[r²SCAN with spin–orbit coupling] Ba5Bi2O2 (space group P4/mmm), CB electrons (remark: The undoped crystal's own electrons and holes change the coefficient by 10 μV/K or more up to 10¹⁸ per cm³ at 300 K, up to 10¹⁹ at 600 K and up to 10²⁰ at 900 K, and the second set's often at heavier doping and lower temperature too. Those values, of which some even have their sign reversed, hang on the gap, and on giving electrons and holes the same relaxation time. r2SCAN usually makes a gap too narrow. HSE06 gives these bands a gap of 0.16 eV): Seebeck coefficient at 900 K (doping 1e+18 per cm³) = 8 μV/K
[r²SCAN+rVV10] AuAl2(111)/ML SnO junction (remark: the sheet didn't stay whole): change of vacuum level on adding the sheet = -0.543 eV
[r²SCAN] β-pyrochlore KOs2O6: field gradient Vzz (Os) = -7.34 ×10²¹ V/m², field gradient's asymmetry (Os) = 0.28
[r²SCAN] Ca3Cu2Zn2Sb4 (space group P-3m1): elastic constant (C44) = 12.8 GPa, elastic constant (C14) = -1.4 GPa
[r²SCAN+rVV10 with HSE06 band edges] Immm CsS(101) on R3m GeTe(11-20) (remark: this method missed its lab check): conduction offset (film less substrate) = 0.00 eV
[HSE06 with spin–orbit coupling] BaH2SiP4O14 (space group P-1), holes (remark: The holes are so heavy that they may hop rather than move in bands, which the calculation assumes): highest power factor over relaxation time (600 K) = 11 ×10¹⁰ W/(m K² s)
[r²SCAN+U] double perovskite La2NiRuO6: rms displacement along one axis at 298 K (La) = 0.077 Å, rms displacement along one axis at 298 K (Ni) = 0.067 Å, rms displacement along one axis at 298 K (Ru) = 0.058 Å, rms displacement along one axis at 298 K (O) = 0.087 Å
[r²SCAN with HSE06 band edges] trirutile Bi2MgO6, W atom occupying a Bi lattice site (W_Bi), in equilibrium with the phases into which the crystal would decompose (remark: further charges may be stable): formation energy with Fermi level in mid gap = -0.25 eV
[r²SCAN+U] Sr2FeTiO6 (space group P4/mmm): electrons per atom (filled shells, Fe 3d) = 5.6, band centre from the valence band top (filled shells, Fe 3d) = -6.07 eV, electrons per atom (filled shells, Ti 3d) = 1.9, band centre from the valence band top (filled shells, Ti 3d) = -3.68 eV, electrons per atom (filled shells, O 2p) = 5.1, band centre from the valence band top (filled shells, O 2p) = -2.60 eV
[r²SCAN] YbOsF6 (space group Fm-3m), 189Os Mössbauer spectrum: quadrupole coupling (Os) = -22.27 mm/s, field gradient Vzz (Os) = -31.3 ×10²¹ V/m², field gradient's asymmetry (Os) = 0.78
[r²SCAN] CoPt/β-Ga2O3(100) stack: interface energy = 1.88 J/m²
[r²SCAN with spin–orbit coupling] Ti4MnBi2 (space group I4/mcm): orbital moments (spins along c, Bi) = 0.011 μB, orbital moments (spins along a, Mn) = 0.010 μB, orbital moments (spins along a, Bi) = 0.015 μB